hybrid DFT (HSE06) predicts that ScTe (P63/mmc) (+2% biaxial strain in the (0001) plane) has a density of states within about 0.2 eV of the Fermi level of 0.442 states/eV per atom, an energy relative to the unstrained cell of 5.269 meV/atom and a mean in-plane stress, positive in tension of 1.642 GPa.
DFT (PBEsol) predicts that Ru$_{3}$Ge (Fm$\bar{3}$m) (on the lattice of Fe3Ge) has a density of states within about 0.2 eV of the Fermi level of 1.343 states/eV per atom, a mean Fermi velocity of 2.452 10⁵ m/s and a largest spin moment on one atom of 0.000 μB.
hybrid DFT (HSE06) gives YPd$_{5}$Al$_{4}$ (P4/mmm) (-1.5% uniaxial strain along [100]) a density of states within about 0.2 eV of the Fermi level of 0.317 states/eV per atom.
DFT (LDA) predicts that ZrAgIn (P$\bar{6}$2m) has a density of states within about 0.2 eV of the Fermi level of 0.594 states/eV per atom.
DFT (r2SCAN) gives antiperovskite Lu$_{3}$AlC a density of states within about 0.2 eV of the Fermi level of 0.123 states/eV per atom, a shear modulus (Hill average) of 80.90 GPa, a Young's modulus (Hill average) of 188.8 GPa, an elastic constant C11 of 216.2 GPa, an elastic constant C12 of 33.57 GPa and an elastic constant C44 of 74.63 GPa.
TM gives Ta$_{3}$Ni$_{4}$ (I4/mmm) (+1% uniaxial strain along [100]) a density of states within about 0.2 eV of the Fermi level of 0.505 states/eV per atom.
hybrid DFT (HSE06) gives ordered Hf$_{0.5}$Zr$_{0.5}$Fe$_{2}$ (F$\bar{4}$3m) (+1% uniaxial strain along [001]) a density of states within about 0.2 eV of the Fermi level of 0.374 states/eV per atom, a spin polarisation near the Fermi level of 22.08 % and a largest spin moment on one atom of 2.768 μB.
DFT (LDA) predicts that NiAuCu$_{3}$In (P$\bar{6}$m2) has a density of states within about 0.2 eV of the Fermi level of 0.395 states/eV per atom.